Simulation summary

With spin-polarized r2SCAN+rVV10 on geometries relaxed without spin, we obtain for a short-circuited TiN(111)/Hf0.5Zr0.5O2(001)/TiN(111) capacitor with a polar Pca2_1 film and Ti-terminated electrodes (8 cation planes thick, ordered alloy, rock-salt TiN strained to fit the film, abrupt single-domain model, polarization counted from cubic fluorite, polarized from bottom to top, with one added H atom between cation planes 7 and 8 from the bottom, one per 79 Å², neutral cell) (remark: not checked against measurements; the film became distorted at an interface) a formation energy of the inserted hydrogen atom relative to H2 at 0 K, uncorrected of 0.01 eV.
With RPBE on r2SCAN+rVV10 geometries, we obtain for the short-circuited W(110)/Pca2_1-Hf0.5Zr0.5O2(001)/W(110) heterostructure (8 cation planes thick, ordered alloy, bcc W strained to fit the film, abrupt single-domain model, polarization counted from cubic fluorite, polarized from bottom to top, with one added H atom between cation planes 7 and 8 from the bottom, one per 79 Å², neutral cell) (remark: not checked against measurements) a formation energy of the inserted hydrogen atom relative to H2 at 0 K, uncorrected of 0.97 eV.